First-principles data

Task: estimate the HSE06 result for oxygen vacancy near the interface of germanium (001) with GeO2 (5.1 Å into the amorphous GeO2 from interface 2, total charge 0, reaction: Ge-Ge + a free H atom → Ge• + H-Ge, or a bridge of H) (remark: one path at one site in one model; the start is hardly a minimum; not checked against measurements).
Answer: energy of the initial state relative to the neutral site alone and an isolated H atom 0.03 eV

Q: What does HSE06-D3(BJ)//r2SCAN+rVV10 with a CCSD(T) cluster correction give for the reaction GeH3(g) + H* → GeH4(g) (abstraction by a radical) at a surface Ge atom on H-terminated Ge(001)-(2×1) (2.56 nm² cell) (remark: not checked against measurements)?
A: The E_ads before reaction (negative = bound) is -0.22 eV, the overall reaction energy, from separated reactants to separated products is -0.57 eV, the reaction energy from separated reactants to adsorbed products, before desorption is -0.87 eV and the product desorption energy is 0.31 eV.

Q: What does r2SCAN+rVV10 give for the reaction AlHMe2 → AlMe2* + H* (dissociative adsorption) on Al(111) clean surface (1.10 nm² cell) (remark: not checked against measurements)?
A: The E_ads before reaction (negative = bound) is -1.23 eV and the reaction energy relative to the separated reactants is -0.58 eV.

Q: What does ωB97M-V/C-PCM//B3LYP-D4 give for the aqueous cleavage of the Si-N bond of Si(NH2)3-N(SiH3)2 (a cluster model of silicon nitride) by HF2⁻ with NH4⁺ (3 further explicit waters, etchant at 1 mol/L, its parts already together, associative path) (remark: this method missed its lab check; probably overstates the barrier, as another protonated group would leave first; a lower path may exist; ωB97M-V's Si-N barriers are far below those from measured etch rates)?
A: The Gibbs free energy barrier at 25 °C (largest rise from the reactants or any preceding minimum, including off-path minima) is 93.7 kJ mol⁻¹ and the log₁₀(k_TST/s⁻¹) per bond (25 °C, [preassociated etchant] = 1 M) is -3.6.

Task: estimate the PBEsol result for Ti substitution for Rh at the coincidence-lattice interface between RhAl(110) and O-terminated α-quartz SiO2(0001) (one solute atom per 1.25 nm², matched at 10:6 surface cells, rotated by 0°, SiO2 strained by 0.9% and -1.1%) (remark: the same calculation in r2SCAN missed its lab check; an idealized interface, with no sites tried inside the SiO2; the partner has distorted; the conductor would break within itself first; the fracture surfaces are metastable; the bare oxygen-rich face may have a lower form).
Answer: Δ(2γ_int) per solute atom in the Rice-Wang model, solute on the RhAl fracture surface (negative = embrittling) 1.09 eV

Q: What does rev-vdW-DF2//r2SCAN+rVV10 give for the reaction O-H* + Al(acac)3 → O-Al(acac)2* + Hacac (first ligand exchange) on α-cristobalite SiO2(101) with 4.9 single silanols per nm² (1.63 nm² cell) (remark: not checked against measurements)?
A: The adsorption energy E_ads of the reactant (negative = exothermic) is -1.35 eV, the energy of the separated products relative to the separated reactants is -0.63 eV, the reaction energy from isolated reactants to adsorbed products (before desorption) is -1.27 eV and the gaseous product desorption energy is 0.64 eV.

Task: estimate the HSE06 result for titanium incorporated on the hafnium sublattice complexed with indium incorporated on the hafnium sublattice in monoclinic HfO2 (charge 0, spin 1/2, about C1 symmetry, nucleus: O with 1 Ti at 2.05 Å, 1 Hf at 2.21 Å and 1 In at 2.34 Å, with the most spin) (remark: a lower, rearranged state exists).
Answer: site-projected net spin of p character (PAW sphere) 0.683 electrons

Q: What does r2SCAN on r2SCAN+rVV10 geometries give for intact adsorbed SiH2Cl2 on hydroxyl-covered wurtzite-type ZnO(0001) bearing 5.6 bridge-bonded OH groups per square nanometer (coverage 0.92 per nm²) (remark: the slab has an unscreened polarization field; at best metastable, as a reacted form is lower; a bond of the surface opens)?
A: The ΔE_vac (adsorbate-covered minus adsorbate-free surface) is 1.78 eV.

Task: estimate the ωB97X-D3(BJ) result for the transition state of the gas-phase ligand exchange Co(acac)2 + BCl3 → Co(acac)Cl + BCl2OC(CH3)(CHC(CH3)(O)) (quartet path, step 1 of 2; acac: acetylacetonate).
Answer: B–O distance (bond formed in the reaction) 2.49 angstrom and Mayer bond order of the B–O bond formed in the reaction 0.09

Task: estimate the r2SCAN+rVV10 result for the CF2/monoclinic WO3(001) adsorption system, bare surface (coverage 0.92 per nm², intact) (remark: not checked against measurements; a self-trapped state could be lower; the gap nearly closes, so it's sensitive to the cell and method).
Answer: adsorption energy, defined as E(adsorbate/surface) − E(surface) − E(free adsorbate) -2.46 eV

Task: estimate the optB88-vdW on rev-vdW-DF2 geometries result for an ordered monolayer of the carboxylic acid C13H26O2 (R-COOH → RCOO* + ½ H2, R = dodecyl) on bare Ru(10-10) (4.36 molecules per nm², 1 per cell) (remark: not checked against measurements).
Answer: reaction energy per molecule relative to the uncoated surface and gas-phase molecules (negative = favorable) -3.29 eV

Q: What does DD-RSH-CAM give for As on Y's site in YAl3N4 (space group Cm) (an ordered alloy) (remark: a charge may not be stable)?
A: The lowest value of q among the stable charge states is -2 e.

Q: What does PBE0-D3(BJ)/SMD//B3LYP-D4 give for Si–N bond scission by aqueous HF/HCl in the SiN_x model cluster Si(NH2)2(OH)-NH2 (3 further explicit waters, etchant at 1 mol/L, its parts already together, associative path) (remark: this method missed its lab check)?
A: The G(INT3, adduct) − G(separated reactants) at 25 °C is -97.1 kJ mol⁻¹, the TS4 Gibbs free energy w.r.t. reactants at infinite separation (Si–F bond making, 25 °C) is -69.0 kJ mol⁻¹, the ΔG_IM4 relative to the sum of the isolated reactants (adduct, T = 25 °C) is -158.4 kJ mol⁻¹, the relative free energy ΔG of the Si–N bond-breaking transition state TS5 at 25 °C (separated reactants taken as zero) is -119.1 kJ mol⁻¹ and the Gibbs energy ΔG of the post-reactive complex relative to the reactants at infinite separation (25 °C) is -165.0 kJ mol⁻¹.

Q: What does r2SCAN give for a Ga atom (bonded to 4 O; 3.51 Å from the defect) at interstitial H (charge -1; as H on metal; nearest metals Zn at 1.6 Å, Zn at 1.7 Å, Zn at 2.8 Å, Ga at 3.0 Å and Zn at 3.1 Å) in amorphous ternary oxide containing gallium and zinc in a mole ratio of 2 to 1 (remark: not checked against measurements; a learned potential made the glass; usually not the lowest form at this charge; without the cell's charged background, about 0.2 eV higher per unit of positive charge; with the core hole its sign may differ)?
A: The initial-state Ga 1s binding energy relative to the average for gallium in the defect-free film is 0.06 eV and the initial-state gallium 1s core-electron binding energy minus that of the same atom without the defect is 0.02 eV.

Task: estimate the HSE06 result for a Si dangling bond (backed by two Si and one O) with added H near the interface of SiO2 on Si0.75Ge0.25(001) strained to Si (0.8 Å into the Si0.75Ge0.25 from interface 2) (remark: one site in one model).
Answer: total spin magnetization in charge state 0 0.00 μ_B

Q: What does RPBE//rev-vdW-DF2 give for CH2NCH on Pt(111) (remark: the same calculation in rev-vdW-DF2 missed its lab check)?
A: The formation energy referenced to gas-phase CH4, NH3 and H2 is 3.50 eV.

Q: What does LAK on r2SCAN geometries give for an O atom (bonded to 2 In, 1 Ga and 1 Zn; 3.36 Å from the defect) at interstitial H (charge -1; as H on metal; nearest metals Zn at 1.6 Å, Ga at 1.9 Å, Ga at 2.7 Å, Zn at 2.7 Å and Zn at 3.6 Å) in a-In–Ga–Zn–O with cation ratio In:Ga:Zn = 1:3:2 (remark: such values missed their lab check; a learned potential made the glass; usually not the lowest form at this charge)?
A: The ¹⁷O QCC (C_Q) is 3.19 MHz.

Task: estimate the RPBE on r2SCAN geometries result for Na migration by the vacancy mechanism in Ni3Si (space group Pm-3m) (on Ni's site, paired with a vacancy of Ni) (remark: not checked against measurements).
Answer: solute–vacancy binding energy (positive = attractive) 0.54 eV

Q: What does HSE06 give for silver incorporated on the molybdenum sublattice in 3R-MoS2?
A: The maximum stable charge state is 0.00 e.

Q: What does harmonic transition-state theory on RPBE//rev-vdW-DF2 give for the reaction NH3* + O* → NH2* + OH* on Al/Cu-terminated θ-CuAl2(101) (remark: the surface itself rearranges)?
A: The log10 of the forward rate constant in s⁻¹ at 200 °C, per site at unit coverages is 5.0, the log10 of the forward rate constant in s⁻¹ at 300 °C, per site at unit coverages is 6.2, the log10 of the forward rate constant in s⁻¹ at 400 °C, per site at unit coverages is 7.1 and the lg(k_rev/s⁻¹) at 300 °C, site-normalised, unit coverages is 7.0.

Q: What does rev-vdW-DF2 give for the reaction Ir(MeCp)(cod)* + O* → Ir(cyclo[C(CH2)CHCHCHCH])(cod)* + OH* on Ir(100) (cod: 1,5-cyclooctadiene) (remark: this method missed its lab check)?
A: The transition-state energy relative to the separately adsorbed reactants is 0.38 eV.

Task: estimate the HSE06 on r2SCAN+rVV10 geometries result for vacancy-containing Hf0.5Zr0.5O2, antipolar o-phase (Pbca), 1.56% of O lattice sites unoccupied without compensation (clamped to the polar phase's (001) plane at 0% biaxial strain, in its own lowest orientation, one quasi-random Hf16Zr16O63 cell) (remark: not checked against measurements).
Answer: top of the occupied states relative to that of the polar orthorhombic Pca2_1 film, anion-aligned -0.03 eV and CBM relative to the polar Pca21 film's CBM, anion-aligned 0.00 eV

Task: estimate the PBEsol with a finer k-mesh on r2SCAN+rVV10 geometries result for the Pt(111)/Pca2_1-Hf0.5Zr0.5O2(111)/Pt(111) junction in short circuit (6 cation planes thick, ordered alloy, fcc Pt strained to fit the film, abrupt single-domain model, polarization counted from cubic fluorite, with 1/2 N added for each outermost cation at its top interface, polarized toward the top interface) (remark: the same calculation in HSE06 missed its lab check; an electrode reconstructed).
Answer: φBn at the interface where P points from the electrode into the film 2.10 eV, n-type SBH (polarization into the interface) 1.84 eV, Φp (P pointing away from the interface) 1.95 eV and p-type Schottky barrier with polarisation pointing towards the interface 2.21 eV

Q: What does r2SCAN+rVV10 on rescaled rev-vdW-DF2 geometries give for inward transport of fluorine atoms at the (110)-oriented tungsten surface (the most weakly bound atom of an adsorbed layer of 10.5 F atoms/nm² (6 per cell), with the others left on the surface, from its most stable site on the surface to that up to 2.15 Å deep) (remark: not checked against measurements; the saddle leads to a state with another adatom moved)?
A: The overall ΔE‡ (no ZPE correction) is 5.39 eV.

Q: What does ωB97M-V/SMD//B3LYP-D4 give for the aqueous oxidation of the Si-Si bond of Si(OH)3-SiH2SiH3 (a cluster model of silicon) by HO2⁻ (3 further explicit waters, etchant at 1 mol/L, multistep oxidation) (remark: this method missed its lab check; the change with temperature is unreliable)?
A: The Gibbs energy of activation at 80 °C taken as the largest increase from the reactants or any preceding minimum is 39.6 kJ mol⁻¹ and the lg(k/s⁻¹) per bond from Eyring theory at 80 °C and c(etchant) = 1 mol/L is 7.0.

Task: estimate the HSE06 on r2SCAN+rVV10 geometries result for polar orthorhombic (Pca21) ZrO2 with Al on 12.5% of the cation sites and compensating vacancies on 3.12% of the O sites, with the dopants filling adjacent cation planes in turn, normal to the polar phase's b axis (stress-free, Zr28Al4O62 cell, uniform polarization reversal with oxygen crossing the cation planes, through Pbcm) (remark: the polar phase is strongly distorted; includes an atom's hop to another site).
Answer: computed VBM–CBM gap (at the transition state) 5.07 eV

Task: estimate the RPBE//r2SCAN+rVV10 result for the reaction OH* + MeSO3H → O3SMe* + H2O (surface group's replacement) on bixbyite-structure Y2O3(111) surface hydroxylated with 3.1 bridge-bonded OH per nm² (1.94 nm² cell) (remark: not checked against measurements; a barrierless path may exist; a higher saddle may lie on the way; a lower path may exist; the product isn't quite the equation's; the saddle covers only a later part of the step; the saddle covers only part of the step; the saddle may be that of another motion).
Answer: reverse barrier height with respect to the products in their adsorbed state 0.60 eV

Q: What does rev-vdW-DF2 give for substitutional Nb at the Ir site 3.5 Å below the Si-terminated IrSi(011) surface (axes b < a < c) (remark: this method missed its lab check on pure metals)?
A: The substitutional formation energy E_form (Nb supplied by solid niobium, Ir removed to solid iridium) is 0.67 eV.

Q: What does DD-PBE0 on HSE06 geometries give for lanthanum incorporated on the hafnium sublattice complexed with aluminum incorporated on the silicon sublattice in zircon-type HfSiO4 (charge -1, spin 1/2, about C1 symmetry, nucleus: Si with 4 O at 1.62 to 1.64 Å, 2.95 Å from the atom with the most spin) (remark: the isotropic part lacks core polarization)?
A: The Fermi-contact hyperfine coupling a for silicon-29 is 6.12 MHz and the ²⁹Si anisotropic hyperfine parameter b (with A∥ = a + 2b) is -0.49 MHz.

Q: What does HSE06//r2SCAN+rVV10 give for a rearranged form of bare β-Si3N4(0001), after adsorbing 6.0 HF per nm² (1.50 nm² cell) (remark: a rebuilt layer, which a real surface needn't reach)?
A: The VBM of the upper half of the slab vs. vacuum is -6.91 eV and the CBM of the slab's upper half vs. vacuum is -0.89 eV.

Task: estimate the r2SCAN result for Al_Ga near the a-HfO2/a-InGaZnO4 interface (2.9 Å into the amorphous InGaZnO4 from interface 1) (remark: one site in one model; a metastable level in HSE06; the glass itself may hold the carrier; the same calculation in HSE06 missed its lab check).
Answer: thermodynamic charge-state transition energy (+1/0) measured from the valence band top of amorphous InGaZnO4 0.37 eV

Q: What does r2SCAN give for P4̅m2 InAlP2 with Si at 3.4×10²⁰ cm⁻³ on 1.56% of P sites (ordered alloy, periodic array of neutral dopants, at the undoped r2SCAN lattice, no spin-orbit coupling) (remark: not checked against measurements)?
A: The dopant-induced VB edge shift (host-core reference) is 0.037 eV, the retained spectral weight at the valence band maximum (VBM) is 78 %, the projection of the VBM state onto Si is 4.5 %, the VBM exchange splitting ΔEex (minority − majority) is -0.067 eV, the host-core-aligned shift of the conduction band minimum (CBM) with doping is 0.009 eV and the Bloch character retained by the conduction band edge is 100 %.